First-principles data

[PBE0-D3(BJ)//ωB97X-D3(BJ)] gas-phase dissociative ionization e⁻ + tBuSH → (CH3)2CSH⁺ + CH3 + 2 e⁻, parent molecule: tert-butanethiol (remark: not checked against measurements): minimum energy thermochemically required for the reaction at 0 K = 9.82 eV
[CCSD(T)//ωB97X-D3(BJ)] the gas-phase dissociative electron attachment e⁻ + CuCp → Cu + Cp⁻ (remark: not checked against measurements): minimum energy thermochemically required for the reaction at 0 K = 0.82 eV
[CCSD(T)//ωB97X-D3(BJ)] H-atom loss on electron ionization of gaseous SiH3F (products: SiH2F⁺ + H + 2 e⁻) (remark: not checked against measurements): minimum energy thermochemically required for the reaction at 0 K = 12.05 eV
[r²SCAN-D4//ωB97X-D3(BJ)] gas-phase dissociative ionization e⁻ + AsMe2(SMe) → AsMe2⁺ + SMe + 2 e⁻ (remark: not checked against measurements): minimum energy thermochemically required for the reaction at 0 K = 10.47 eV
[r²SCAN-D4//ωB97X-D3(BJ)] the gas-phase dissociative ionization e⁻ + Ru(CO)2(PMe3) → Ru(CO)2 + PMe3⁺ + 2 e⁻ (remark: not checked against measurements): minimum energy thermochemically required for the reaction at 0 K = 9.49 eV
[CCSD(T)//ωB97X-D3(BJ)] gas-phase ion-pair formation e⁻ + Hacnac → CH3NHC(CH2)CHC(O)CH3⁺ (rearranged) + H⁻ + e⁻, parent molecule: 4-methylamino-3-penten-2-one (remark: not checked against measurements): minimum energy thermochemically required for the reaction at 0 K = 10.10 eV
[ωB97M-V//ωB97X-D3(BJ)] dissociative electron ionisation of an isolated SF4Cl molecule giving neutral SF4, Cl⁺ and 2 outgoing electrons (remark: not checked against measurements): minimum energy thermochemically required for the reaction at 0 K = 13.15 eV
[B2GP-PLYP-D3(BJ)//ωB97X-D3(BJ)] electron-attachment-induced cleavage of vapor-phase SiHBrI2 into neutral SiHBrI and the atomic iodine anion (remark: not checked against measurements): minimum energy thermochemically required for the reaction at 0 K = 0.08 eV
[PBE0-D3(BJ)//ωB97X-D3(BJ)] the gas-phase dissociative ionization e⁻ + SeH(CF3) → SeH + CF3⁺ + 2 e⁻ (remark: not checked against measurements): minimum energy thermochemically required for the reaction at 0 K = 11.72 eV
[ωB97M-V//ωB97X-D3(BJ)] gas-phase dissociative ionization e⁻ + SiMe2(OH)2 → SiMe(OH)2⁺ + CH3 + 2 e⁻ (remark: not checked against measurements): minimum energy thermochemically required for the reaction at 0 K = 10.31 eV
[PBE0-D3(BJ)//ωB97X-D3(BJ)] gas-phase dissociative electron attachment e⁻ + MoO2(NEtMe) → MoO(NEtMe) + O⁻ (remark: not checked against measurements): minimum energy thermochemically required for the reaction at 0 K = 5.04 eV
[r²SCAN-D4//ωB97X-D3(BJ)] gas-phase dissociative ionization e⁻ + VO(OMe)2 → V(OMe)2⁺ + O + 2 e⁻ (remark: not checked against measurements): minimum energy thermochemically required for the reaction at 0 K = 13.58 eV
[PBE0-D3(BJ)//ωB97X-D3(BJ)] the gas-phase dissociative electron attachment e⁻ + SiH3(OEt) → SiH3⁻ + OEt (remark: not checked against measurements; a structure keeps a stray imaginary mode): minimum energy thermochemically required for the reaction at 0 K = 3.07 eV
[ωB97M-V//ωB97X-D3(BJ)] Nb(OH)3⁻ formation through loss of neutral OH in DEA to gaseous Nb(OH)4 (remark: not checked against measurements): minimum energy thermochemically required for the reaction at 0 K = 4.11 eV
[B2GP-PLYP-D3(BJ)//ωB97X-D3(BJ)] Cl-atom loss on electron ionization of gaseous Cl2O (products: ClO⁺ + Cl + 2 e⁻) (remark: not checked against measurements): minimum energy thermochemically required for the reaction at 0 K = 12.09 eV
[PBE0-D3(BJ)//ωB97X-D3(BJ)] gas-phase dissociative electron attachment e⁻ + GeMe3Et → GeMe2Et⁻ + CH3 (remark: not checked against measurements): minimum energy thermochemically required for the reaction at 0 K = 2.20 eV